formula & symmetry & system & theory & volume [Å³/atom] \\
\hline
LiGd$_{2}$SiB$_{3}$O$_{10}$ & No. 7 & - & DFT (r2SCAN) & 9.6 \\
Ge7Si8SeS32 & P2 & - & r2SCANh & 23.4 \\
GdBiTaV$_{5}$O$_{18}$ & No. 1 & - & DFT (r2SCAN) & 15.7 \\
Gd$_{2}$TiO$_{5}$ & No. 62 & - & DFT (r2SCAN) & 13.9 \\
PbZn$_{7}$Al$_{16}$O$_{32}$ & No. 215 & - & DFT (r2SCAN) & 9.7 \\
Be$_{3}$Al$_{2}$C$_{3}$ & No. 8 & - & DFT (r2SCAN) & 8.9 \\
Nb$_{3}$Si$_{5}$As & No. 5 & - & r2SCAN+rVV10 & 14.7 \\
Ac$_{2}$Hf$_{2}$O$_{7}$ & No. 227 & - & hybrid DFT (HSE06) & 14.9 \\
BaMgPbAs$_{2}$ & No. 166 & - & rev-vdW-DF2 & 29.5 \\
Ba$_{3}$Sr$_{2}$Sn$_{4}$O$_{13}$ & No. 123 & - & r2SCAN+rVV10 & 14.2 \\
BiZr$_{8}$Te$_{15}$ & No. 6 & - & DFT (r2SCAN) & 32.2 \\
Li2AgI3 & Cmc21 & - & hybrid DFT (HSE06) & 33.9 \\
Y$_{7}$Th$_{2}$C$_{3}$N$_{3}$F$_{6}$ & No. 156 & - & DFT (r2SCAN) & 15.2 \\
Na$_{3}$Al$_{3}$Sb$_{4}$ & No. 220 & - & r2SCAN+rVV10 & 25.1 \\
In$_{2}$SiO$_{5}$ & No. 15 & - & DFT (r2SCAN) & 12.5 \\
chalcopyrite ZnSiAs$_{2}$ & - & - & hybrid DFT (HSE06) & 21.7 \\
Ag6BiV5F36 & C2/m & no spin & DFT (r2SCAN) & 15.6 \\
BaLaPd2 & P4/mmm & - & DFT (r2SCAN) & 26.9 \\
Ca$_{4}$Cu$_{2}$Te$_{3}$ & No. 164 & - & DFT-PBEsol & 26.7 \\
SrCa$_{3}$Mn$_{8}$O$_{16}$ & No. 6 & - & HSEsol & 10.7 \\
Mg$_{2}$PdAu$_{5}$Zn$_{2}$Al$_{2}$ & No. 164 & - & DFT (r2SCAN) & 15.9 \\
Ag2CdGeSe2S2 & Fmm2 & - & DFT (r2SCAN) & 24.7 \\
Hf$_{3}$Ti$_{9}$Sn$_{3}$C$_{8}$As$_{3}$ & No. 6 & - & DFT (r2SCAN) & 14.5 \\
Rb$_{6}$PtTe$_{2}$ & No. 71 & - & r2SCAN+rVV10 & 46.6 \\
LaB$_{3}$C$_{3}$ & No. 67 & - & DFT (r2SCAN) & 11.8 \\
Zn$_{5}$O$_{4}$S & No. 36 & - & DFT (r2SCAN) & 13.1 \\
TlPbCdIn5(OH)16F8 & P-1 & - & HSE06+D3 & 10.6 \\
MgZnAs$_{2}$ & No. 29 & - & DFT (r2SCAN) & 20.7 \\
Ti$_{3}$V$_{2}$W(PO$_{4}$)$_{6}$ & No. 146 & - & r2SCAN+U & 12.5 \\
Tl$_{2}$SbF$_{7}$ & No. 2 & - & DFT (r2SCAN) & 18.2 \\
Zn$_{3}$BeTe$_{4}$ & No. 63 & - & r2SCAN+rVV10 & 27.9 \\
HgGa$_{2}$SnP$_{4}$ & No. 82 & - & r2SCAN+rVV10 & 22.4 \\